gas-phase electron-impact dissociative ionization e + TiCl(NH3) → Ti(NH3)⁺ + Cl + 2e by ωB97M-V//ωB97X-D3(BJ) (remark: not checked against measurements; a ground state's spin is unsure) => 0 K thermochemical threshold energy 10.01 eV
gas-phase electron-impact dissociative ionization e + TaOCl → TaO⁺ + Cl + 2e by ωB97M-V//ωB97X-D3(BJ) (remark: not checked against measurements; a ground state's spin is unsure; spin-contaminated; lacks the spin-orbit correction) => 0 K thermochemical threshold energy 12.53 eV
dissociative ionization of gaseous CHF=CH to C2H2⁺ + F + 2e⁻ by electron impact, parent molecule: 2-fluorovinyl radical by B2GP-PLYP-D3(BJ)//ωB97X-D3(BJ) (remark: not checked against measurements) => 0 K thermochemical threshold energy 13.11 eV
gas-phase dissociative ionization e⁻ + n-C3F7OCH3 → CH3OCF2CFCF3⁺ (rearranged) + F + 2 e⁻, parent molecule: heptafluoropropyl methyl ether by r²SCAN-D4//ωB97X-D3(BJ) => 0 K thermochemical threshold energy 12.51 eV
gas-phase reaction e + CHF2CF2 → CHF2CF + F⁺ + 2e, parent molecule: 1,1,2,2-tetrafluoroethyl radical by B2GP-PLYP-D3(BJ)//ωB97X-D3(BJ) (remark: not checked against measurements) => 0 K thermochemical threshold energy 22.19 eV
gas-phase ion-pair formation e⁻ + CF3COMe → CF3C(O)CH2⁺ (rearranged) + H⁻ + e⁻, parent molecule: 1,1,1-trifluoroacetone by ωB97M-V//ωB97X-D3(BJ) (remark: not checked against measurements) => 0 K thermochemical threshold energy 12.90 eV
gas-phase dissociative ionization e⁻ + GaMe(NMe2)2 → GaMe(NMe2) + NMe2⁺ + 2 e⁻ by ωB97M-V//ωB97X-D3(BJ) (remark: not checked against measurements; a ground state's spin is unsure; the ion is taken intact, though it has a lower isomer) => 0 K thermochemical threshold energy 12.02 eV
C2Cl4(g) + e⁻ → CCl2⁻(g) + CCl2(g), parent molecule: tetrachloroethylene by PBE0-D3(BJ)//ωB97X-D3(BJ) (remark: not checked against measurements) => 0 K thermochemical threshold energy 3.42 eV
gas-phase ion-pair formation e⁻ + GeH2Me2 → GeHMe2⁺ + H⁻ + e⁻ by r²SCAN-D4//ωB97X-D3(BJ) (remark: not checked against measurements) => 0 K thermochemical threshold energy 9.66 eV
the gas-phase dissociative ionization e⁻ + ReO(NMe2) → ReO⁺ + NMe2 + 2 e⁻ by r²SCAN-D4//ωB97X-D3(BJ) (remark: not checked against measurements; a ground state's spin is unsure) => 0 K thermochemical threshold energy 12.34 eV
electron-impact fragmentation of RuI2(CO)2 gas into the anion RuI2(CO)⁻ and the cation CO⁺ by PBE0-D3(BJ)//ωB97X-D3(BJ) (remark: not checked against measurements) => 0 K thermochemical threshold energy 12.69 eV
gas-phase dissociative electron attachment e⁻ + GaMe2(vinyl) → GaMe(vinyl) + CH3⁻ by B2GP-PLYP-D3(BJ)//ωB97X-D3(BJ) (remark: not checked against measurements) => 0 K thermochemical threshold energy 3.26 eV